## wurtzite Al0.67Sc0.33N co-doped with Zn (2.08% of cation sites) and Ti (2.08% of cation sites), fully relaxed, single Al30Sc16TiZnN48 SQS, single domain
DFT (LDA) results
remark: the same calculation in r2SCAN+rVV10 missed its lab check
d33 piezoelectric coefficient: 38.7 pm/V
d31 piezoelectric coefficient: -13.5 pm/V
d15 piezoelectric coefficient: -2.5 pm/V
thin-film piezoelectric coefficient d33,f along c, substrate-clamped: 17.15 pm/V

## polar orthorhombic (Pca21) HfO2 with Sc on 3.12% of the cation sites and H on 1.56% of the anion sites, stress-free, one quasi-random Hf31ScO63H cell, single domain, axis 1 the long one and 3 along the polarization as counted from fluorite
DFT-r2SCAN results
remark: not checked against measurements
d33 piezoelectric coefficient: -1.4 pm/V
d31 piezoelectric coefficient: -3.5 pm/V
d32 piezoelectric coefficient: -1.8 pm/V
d15 piezoelectric coefficient: -3.1 pm/V
d24 piezoelectric coefficient: 6.2 pm/V
thin-film piezoelectric coefficient d33,f along c, substrate-clamped: -2.94 pm/V

## wurtzite-type AlN with ytterbium substituted on 4.17% of the cation sites, fully relaxed, single Al46Yb2N48 SQS, single domain
DFT-r2SCAN results
remark: the same calculation in r2SCAN+rVV10 missed its lab check
d33 piezoelectric coefficient: 5.8 pm/V
d31 piezoelectric coefficient: -2.4 pm/V
d15 piezoelectric coefficient: -2.7 pm/V
thin-film piezoelectric coefficient d33,f along c, substrate-clamped: 4.32 pm/V

## columnar-ordered Mg-substituted wurtzite ZnO (Mg on 25% of cation sites, filled columns parallel to the c axis), monodomain state, Zn36Mg12O48 cell at its equilibrium lattice parameters
DFT (LDA) results
remark: the same calculation in r2SCAN+rVV10 missed its lab check
d33 piezoelectric coefficient: 13.4 pm/V
d31 piezoelectric coefficient: -6.4 pm/V
d15 piezoelectric coefficient: -12.6 pm/V
thin-film piezoelectric coefficient d33,f along c, substrate-clamped: 6.44 pm/V

## Be,O-codoped wurtzite Al0.67Sc0.33N with 2.08% of the cation sites occupied by Be and 2.08% of the anion sites by O, fully relaxed, single Al31Sc16BeN47O SQS, single domain
DFT-r2SCAN results
remark: the same calculation in r2SCAN+rVV10 missed its lab check
d33 piezoelectric coefficient: 20.8 pm/V
d31 piezoelectric coefficient: -7.4 pm/V
d15 piezoelectric coefficient: -2.1 pm/V
thin-film piezoelectric coefficient d33,f along c, substrate-clamped: 11.80 pm/V

## cation-codoped polar orthorhombic ZrO2 containing Sc (6.25% of cation sites) and Nb (6.25% of cation sites), fully relaxed, one Zr28Sc2Nb2O64 special quasirandom structure (SQS), single-domain, x_1 along the long axis and x_3 along P, with P referenced to fluorite
DFT-HSE06 results
remark: not checked against measurements
d33 piezoelectric coefficient: -1.6 pm/V
d31 piezoelectric coefficient: -5.9 pm/V
d32 piezoelectric coefficient: -2.5 pm/V
d15 piezoelectric coefficient: -5.0 pm/V
d24 piezoelectric coefficient: 7.6 pm/V
thin-film piezoelectric coefficient d33,f along c, substrate-clamped: -3.76 pm/V

## Mg,O-codoped wurtzite AlN with 4.17% of the cation sites occupied by Mg and 4.17% of the anion sites by O, fully relaxed, single Al46Mg2N46O2 SQS, single domain
DFT-r2SCAN results
remark: the same calculation in r2SCAN+rVV10 missed its lab check
d33 piezoelectric coefficient: 5.4 pm/V
d31 piezoelectric coefficient: -2.2 pm/V
d15 piezoelectric coefficient: -2.6 pm/V
thin-film piezoelectric coefficient d33,f along c, substrate-clamped: 4.14 pm/V

## wurtzite AlN co-doped with Mg (4.17% of cation sites) and Ge (4.17% of cation sites), fully relaxed, single Al44Mg2Ge2N48 SQS, single domain
DFT (LDA) results
remark: the same calculation in r2SCAN+rVV10 missed its lab check
d33 piezoelectric coefficient: 6.0 pm/V
d31 piezoelectric coefficient: -2.5 pm/V
d15 piezoelectric coefficient: -3.3 pm/V
thin-film piezoelectric coefficient d33,f along c, substrate-clamped: 4.45 pm/V

## wurtzite AlN co-doped with Zn (12.5% of cation sites) and Zr (12.5% of cation sites), fully relaxed, single Al36Zn6Zr6N48 SQS, single domain
DFT-r2SCAN results
remark: the same calculation in r2SCAN+rVV10 missed its lab check
d33 piezoelectric coefficient: 11.2 pm/V
d31 piezoelectric coefficient: -4.3 pm/V
d15 piezoelectric coefficient: -2.8 pm/V
thin-film piezoelectric coefficient d33,f along c, substrate-clamped: 7.56 pm/V

## wurtzite-type AlN with indium on 16.7% of the cation sites, filling adjoining basal planes sequentially, monodomain state, Al40In8N48 cell at its equilibrium lattice parameters
DFT-PBEsol results
remark: the same calculation in r2SCAN+rVV10 missed its lab check
d33 piezoelectric coefficient: 5.4 pm/V
d31 piezoelectric coefficient: -2.5 pm/V
d15 piezoelectric coefficient: -4.4 pm/V
thin-film piezoelectric coefficient d33,f along c, substrate-clamped: 3.92 pm/V

## polar orthorhombic ZrO2 (space group Pca2_1) with 3.12% of the cations replaced by La and 1.56% of the anions replaced by F, fully relaxed, one Zr31LaO63F special quasirandom structure (SQS), single-domain, x_1 along the long axis and x_3 along P, with P referenced to fluorite
DFT-r2SCAN results
remark: not checked against measurements
d33 piezoelectric coefficient: -2.1 pm/V
d31 piezoelectric coefficient: -4.4 pm/V
d32 piezoelectric coefficient: -2.7 pm/V
d15 piezoelectric coefficient: -4.1 pm/V
d24 piezoelectric coefficient: 8.9 pm/V
thin-film piezoelectric coefficient d33,f along c, substrate-clamped: -4.21 pm/V

## wurtzite AlN co-doped with Ca (16.7% of cation sites) and Sn (16.7% of cation sites), fully relaxed, single Al32Ca8Sn8N48 SQS, single domain
DFT-PBEsol results
remark: the same calculation in r2SCAN+rVV10 missed its lab check
d33 piezoelectric coefficient: 9.1 pm/V
d31 piezoelectric coefficient: -4.1 pm/V
d15 piezoelectric coefficient: -5.4 pm/V
thin-film piezoelectric coefficient d33,f along c, substrate-clamped: 5.78 pm/V